Computed values

AMSET without the carriers' screening of phonons (r2SCAN's bands fitted to HSE06's, with spin-orbit coupling) gives In2TeSe [#187] a share of polar phonons in the pure crystal's scattering of holes at 600 K of 90 %, a ratio of the best axis's peak power factor with holes at 600 K by AMSET to the worst axis's at that doping of 3.6, a peak power factor with holes at 600 K by AMSET along the best axis of 12.8 μW/(cm K²), a conductivity with 10¹⁹ holes per cm³ at 600 K by AMSET of 67 S/cm and a mobility with 10¹⁹ holes per cm³ at 600 K by AMSET of 42 cm²/(V s). AMSET without the carriers' screening of phonons (r2SCAN's bands fitted to HSE06's, with spin-orbit coupling) predicts that CaBi2Te4 [R-3m] has a share of polar phonons in the pure crystal's scattering of holes at 600 K of 93 %, a ratio of the best axis's peak power factor with holes at 600 K by AMSET to the worst axis's at that doping of 7.8, a peak power factor with holes at 600 K by AMSET along the best axis of 4.3 μW/(cm K²), a conductivity with 10¹⁹ holes per cm³ at 600 K by AMSET of 76 S/cm and a mobility with 10¹⁹ holes per cm³ at 600 K by AMSET of 35 cm²/(V s). AMSET without the carriers' screening of phonons (r2SCAN's bands fitted to HSE06's, with spin-orbit coupling) gives NaCsTe [#129] a share of polar phonons in the pure crystal's scattering of holes at 600 K of 98 %, a ratio of the best axis's peak power factor with holes at 600 K by AMSET to the worst axis's at that doping of 7.2, a peak power factor with holes at 600 K by AMSET along the best axis of 1.3 μW/(cm K²), a conductivity with 10¹⁹ holes per cm³ at 600 K by AMSET of 3 S/cm and a mobility with 10¹⁹ holes per cm³ at 600 K by AMSET of 2 cm²/(V s).